Calculated properties

clean copper (100) surface, ordered monolayer of the amine C10H6F17N (R-NH2 → RNH2*, R = 1H,1H,2H,2H-perfluorodecyl)
functional: rev-vdW-DF2
remark: not checked against measurements; a small difference, which magnifies errors
reaction energy per added molecule (on going from 2.25 to 2.63 per nm², negative if favourable): -1.5 eV
reaction energy per added molecule (on going from 2.63 to 3.16 per nm², negative if favourable): -1.2 eV

ordered Ga0.5Al0.5Sb (#115), P replacing Al, ordered alloy
functional: DD-RSH-CAM
highest stable charge: 2 e
lowest stable charge: 0.00 e

cubic indium oxide, Hf–F complex (Hf_{In}–F_{i}), most stable configuration of each charge state
functional: DFT-r2SCAN
remark: not checked against measurements
relaxation volume (charge 0): 4.3 Å³
slope of the formation energy with tensile biaxial strain in the (001) plane (charge 0, minimum over orientations): -51 meV/%
slope of the formation energy with tensile biaxial strain in the (001) plane (charge 0, maximum over orientations): -41 meV/%
slope of the formation energy with tensile strain under uniaxial stress along [110] (charge 0, minimum over orientations): -40 meV/%
slope of the formation energy with tensile strain under uniaxial stress along [110] (charge 0, maximum over orientations): 4 meV/%

titanium (#194), Ar trapped at a vacancy, Ar coordinated by 12 Ti, vacancy formation energy included, referenced to Ar gas
functional: r2SCAN+rVV10 on rescaled r2SCAN geometries
remark: not checked against measurements
solution energy (without zero-point energy): 5.79 eV
solution energy (with zero-point energy from r2SCAN): 5.81 eV

beta-gallium oxide, P replacing O, O site surrounded by 3 Ga atoms averaging 1.91 Å away, m_tot(q = +2) = 1 μB, m_tot(q = +1) = 0 μB, q = +1 not in its ground-state configuration
functional: DFT-HSE06
remark: one charge is never the lowest (negative U); such energies were too low in their lab check
vertical emission energy if radiative (electron capture at charge +2): 0.89 eV
vertical photoionization energy (electron release from charge +1): 3.22 eV

gaseous ethane (C2H6), C atom (bonded to 3 H and C; one of 2 alike), isolated, in vacuum
functional: all-electron r2SCAN ΔSCF on r2SCAN+rVV10 geometries
core-level C 1s binding-energy shift (relative to C bonded to 4 H in gaseous CH4): -0.12 eV

thermal ALD of NiAl on Al-terminated NiAl(100) from Ni(EtCp)2, then AlH3(N(CH3)3), doses: 10 Pa for 2 s then 100 Pa for 10 s, with 5 s purges
functional: a mean-field microkinetic model on optB88-vdW//rev-vdW-DF2 (worse than guessing on published processes)
remark: this model missed its lab check; the model has no sink for the precursor's carbon, so any that stays limits growth; the cycles deposit an excess of the co-reactant's metal; the co-reactant alone keeps depositing its own metal
net Al growth per cycle (100 °C): 1200 atoms/nm²
net Ni growth per cycle (100 °C): 0.018 atoms/nm²

O diffusion along the bcc-W Σ13 (510)[001] symmetrical tilt grain boundary
functional: DFT-PBEsol
remark: the same calculation in r2SCAN missed its lab check
energy of the substitutional O above the most stable state of O there: 1.92 eV
energy of the interstitial O above the most stable state of O there: 0.00 eV

m-zirconia, Tc replacing Zr, charge -3, spin 1, about C1 symmetry, nucleus: Tc with 4 O at 1.98 to 2.13 Å and 2 Zr at 2.71 to 2.75 Å, part of the defect and with the most spin
functional: PBEsol on HSE06 geometries
remark: this charge is never the stable one; the ground state is unsure
net spin on the atom (in its Voronoi cell): 1.667 electrons

purple plague (#225), free-standing 1.7 nm thick (110) film, number of atomic layers N = 8
functional: DFT-r2SCAN
remark: not checked against measurements
excess energy over the bulk crystal (0 K): 0.177 eV/atom
excess energy per nominal surface area (0 K): 1.34 J/m²

amorphous InGaZnO4, Zn atom (bonded to 4 O; 2.71 Å from the defect) at an O vacancy with one H 2.2 Å away (charge -1; as H on metal; the missing O was bonded to 1 Ga and 2 Zn; the metals nearest to the vacant site are Zn at 1.6 Å, Ga at 1.7 Å, Zn at 1.7 Å, Zn at 2.7 Å and Zn at 3.3 Å)
functional: LAK on r2SCAN geometries
remark: such values missed their lab check; a learned potential made the glass; it may ionize in a larger cell; metals trap two of the electrons, and in HSE06 such forms are almost never as stable as charge +1
quadrupole coupling C_Q of ⁶⁷Zn: 13.0 MHz

α-cristobalite SiO2(101) surface with 2.4 OSi(CH3)3 and 2.4 OH groups per nm², Zr atom (in a molecule with no bond to the surface; bonded to 3 N and 5 C) of intact adsorbed ZrCp(NMe2)3, adsorbed at an areal density of 0.61/nm²
functional: HSE06 ΔSCF on r2SCAN+rVV10 geometries
remark: not checked against measurements; one of several forms of this termination; less sure for a transition metal in a compound
core-level Zr 3d5/2 binding-energy shift (relative to Zr bonded to 3 N and 5 C in gaseous ZrCp(NMe2)3): -0.73 eV

amorphous In-Ga-Zn oxide (In:Ga:Zn = 2:1:3), metal with a share of the trapped electrons at an O vacancy holding one H (charge -1; with two electrons trapped on metals)
functional: LAK ΔSCF on r2SCAN geometries
remark: not checked against measurements; a learned potential made the glass; without the cell's charged background, about 0.2 eV higher per unit of positive charge; most sites may ionize in a larger cell; some sites aren't minima in HSE06; some sites include a lasting rearrangement of the glass; most sites are probably less stable than at charge +1
core-level Zn 2p binding-energy shift (relative to its element's mean in the defect-free film, mean over 10 sites where that is Zn): -0.08 eV
core-level Zn 2p binding-energy shift (relative to its element's mean in the defect-free film, lowest of 10 sites where that is Zn): -0.52 eV
core-level Zn 2p binding-energy shift (relative to its element's mean in the defect-free film, highest of 10 sites where that is Zn): 0.51 eV

product complex of the gas-phase ligand exchange Cu(dmap)2 + BCl3 → Cu(dmap)Cl + BCl2OCH(CH2N(CH3)2)(CH3), doublet; dmap: 1-dimethylamino-2-propoxide
functional: ωB97M-V//ωB97X-D3(BJ)
remark: not checked against measurements
enthalpy at 298 K relative to the separated reactants: -217.1 kJ/mol

zinc blende Si0.5Ge0.5, Re replacing Si, an ordered alloy, charge 0, spin 1/2, about D2d symmetry, nucleus: Ge with 3 Si at 2.41 Å and 1 Re at 2.42 Å, 2.42 Å from the atom with the most spin, mean of 4 alike
functional: DFT-HSE06
net spin on the atom (in its Voronoi cell): -0.011 electrons
net s spin on the atom (in its PAW sphere): -0.005 electrons
net p spin on the atom (in its PAW sphere): -0.022 electrons
net d spin on the atom (in its PAW sphere): 0.007 electrons

zircon-type hafnium silicate, Si–Si complex (Si_{Hf}–Si_{Hf}), charge +2, C1 symmetry, local vibrational mode: the 3rd highest of 4 found about its light atoms, in a phonon gap
functional: DFT-r2SCAN
remark: its lab check passed, but had no case like this; further local modes may be missing
isotope shift of the harmonic wavenumber (³⁰Si in place of ²⁸Si at both of the defect's Si): -5.4 cm-1

bare Mo(110), band of the antisymmetric Mo-O stretch of O bonded to three Mo (the higher in wavenumber of 2 such; one mode per cell) at the reacting site after the step OMe* → O* + CH3* (earlier: OMe is adsorbed alone), 1.1 nm² cell
functional: rev-vdW-DF2
remark: the product may have lower forms
mean length of the stretching bonds: 2.049 Å

clean aluminum (111) surface, ordered monolayer of the thiol C18H38S (R-SH → RS* + ½ H2, R = octadecyl), Γ = 4.84 molecules nm⁻², 1/cell
functional: rev-vdW-DF2
remark: this kind of calculation missed its lab check; such tilts were far too large
tilt of the tails from the surface normal: 35 degrees

La,V-codoped polar orthorhombic HfO2 (Pca2₁) with 3.12% La and 3.12% V on the cation sites, zero external stress, one Hf30LaVO64 SQS supercell, one domain, index 1 for the long axis and 3 for the polar axis, pointing along P relative to fluorite
functional: DFT-r2SCAN
remark: not checked against measurements
piezoelectric constant e33: -1.64 C/m²
piezoelectric constant e31: -2.76 C/m²
piezoelectric constant e32: -1.69 C/m²
piezoelectric constant e15: -0.56 C/m²
piezoelectric constant e24: 0.59 C/m²

HfO2 in non-crystalline form, one triplet O2 molecule, most stable site in a single supercell, center 2.2 Å from the nearest unperturbed host atom, shortest guest–host distance d(O–O) = 2.45 Å
functional: r2SCAN on r2SCAN+rVV10 geometries
remark: not checked against measurements; a learned potential made the glass; the search can miss sites where the gas takes an electron or reacts
solution energy (from the free gas, negative if bound): 1.24 eV

regular O atom near the interface of amorphous SiO2 on β-Ga2O3(-201), 1.0 Å into the β-Ga2O3 from interface 1, total charge +1, reaction: O-H → H on another O, sought towards the channel's middle
functional: r2SCAN + transition-state theory with a kT/h prefactor
remark: one path at one site in one model; not checked against measurements
log10 of the zero-point-corrected forward rate per second (at 125 °C): -10.4
log10 of the zero-point-corrected forward rate per second (at 400 °C): -0.7
log10 of the zero-point-corrected reverse rate per second (at 125 °C): -10.7
log10 of the zero-point-corrected reverse rate per second (at 400 °C): -0.8

the reaction MoOI3* → MoI3* + O* on Si-terminated Mo5Si3(110)
functional: harmonic transition-state theory on optB88-vdW//rev-vdW-DF2
remark: the same calculation in rev-vdW-DF2 missed its lab check on barriers
log10 of the forward rate constant in s⁻¹ (200 °C): 10.9
log10 of the forward rate constant in s⁻¹ (300 °C): 11.3
log10 of the forward rate constant in s⁻¹ (400 °C): 11.5
log10 of the backward rate constant in s⁻¹ (300 °C, per site at unit coverages): -0.4

dissociation of adsorbed HCOOH into adsorbed CHOH and O on CO-precovered Ir(111) (3.9 CO per nm²), simulation cell of 1.03 nm² in the surface plane
functional: RPBE//rev-vdW-DF2
remark: the reactant is unbound in this method, so this means little
activation barrier from the adsorbed reactant: 1.27 eV

Y,W-codoped polar orthorhombic HfO2 (Pca2₁) with 6.25% Y and 3.12% W on the cation sites, zero external stress, one Hf29Y2WO64 SQS supercell, one domain, index 1 for the long axis and 3 for the polar axis, pointing along P relative to fluorite
functional: DFT-r2SCAN
remark: not checked against measurements
piezoelectric constant d33: -1.7 pm/V
piezoelectric constant d31: -4.7 pm/V
piezoelectric constant d32: -1.8 pm/V
piezoelectric constant d15: -3.5 pm/V
piezoelectric constant d24: 6.8 pm/V
piezoelectric constant d33,f of a clamped film (along c): -3.46 pm/V

CH3CH2CH2* → CH3CH2CH* + H* on the Mo/Si-terminated (110) surface of tetragonal MoSi2
functional: harmonic transition-state theory on optB88-vdW//rev-vdW-DF2
remark: the same calculation in rev-vdW-DF2 missed its lab check on barriers
log10 of the forward rate constant in s⁻¹ (200 °C): 7.3
log10 of the forward rate constant in s⁻¹ (300 °C): 8.3
log10 of the forward rate constant in s⁻¹ (400 °C): 9.1
log10 of the backward rate constant in s⁻¹ (300 °C, per site at unit coverages): 7.0

amorphous Ga-Zn oxide (Ga:Zn = 5:1), O atom (neighbours Ga at 1.91 Å (which has 4 O), Ga at 1.92 Å (4 O), Ga at 1.95 Å (5 O); 1.63 Å from the defect) at an O vacancy (charge +2; the missing O was bonded to 2 Ga and 1 Zn; nearest metals Ga at 1.8 Å, Zn at 2.4 Å, Ga at 2.5 Å, Ga at 3.2 Å and Ga at 3.5 Å)
functional: r2SCAN with a full core hole
remark: such values missed their lab check; a learned potential made the glass
shift of the onset of the O K-edge absorption (relative to the same atom without the defect): -0.26 eV
shift of the centroid of the O K-edge absorption (relative to the same atom without the defect): -0.05 eV

3C-silicon carbide (#216), Be replacing Si, 3C polytype, charge 0, spin 1, about C2v symmetry
functional: PBEsol on HSE06 geometries
net spin on all the Be atoms: 0.11 electrons
net spin on all the C atoms: 1.73 electrons
net spin on all the Si atoms: 0.16 electrons

ferroelectric o-phase (Pca21) Hf0.5Zr0.5O2 (001) layer between two grounded N-terminated TiN (111) contacts, 8 cation planes thick, ordered alloy, rock-salt TiN strained to fit the film, abrupt single-domain model, polarization counted from cubic fluorite, with 1 O removed for each outermost cation at its top interface
functional: TASK on r2SCAN+rVV10 geometries
remark: not checked against measurements; an electrode reconstructed; such voltages were far off in lab checks, mostly with the wrong sign
built-in voltage (top electron barrier minus bottom, at zero displacement field): -1.44 V

(100) ScF3 at the fivefold site, reaction Sc* + 3 F* + 2 Hacnac(g) → Sc vacancy + ScF(acnac)2(g) + 2 HF(g) (acnac = 4-iminopent-2-en-2-olate) at a top Sc atom (originally bonded to 5 F), lateral cell area of 1.62 nm²
functional: r2SCAN+rVV10
remark: this method missed its lab check on which materials etch; includes a rearrangement of the surface; the vacancy's form may be peculiar to r2SCAN+rVV10
overall reaction energy per atom removed: 4.76 eV

wurtzite GaN with Li on 2.08% of the cation sites and Hf on 4.17% of the cation sites, stress-free, one quasi-random Ga45Hf2LiN48 cell, uniform polarization reversal through the layered hexagonal structure
functional: r2SCAN+rVV10
volume per cation site (at the transition state): 22.42 Å³
c/a ratio (at the transition state): 1.415
computed band gap (at the transition state): 1.79 eV

shorted PbZr0.5Ti0.5O3-based FeCAP (P4mm phase, (001) orientation) with Ag(001) electrodes, 16 cation planes thick, ending in (Zr,Ti)O2 below and PbO above, ordered alloy, fcc Ag strained to fit the film, single domain, polarized away from the top interface
functional: TASK on r2SCAN+rVV10 geometries
remark: not checked against measurements; an interface reacted
out-of-plane electric field in the film (negative if it opposes the polarization): -4.1 MV/cm

gas-phase CrOF4 fragmenting into CrF4 and atomic oxygen
functional: CCSD(T)//ωB97X-D3(BJ)
remark: not checked against measurements; some of this molecule's thresholds have a large triples correction
bond dissociation energy at 0 K: 2.18 eV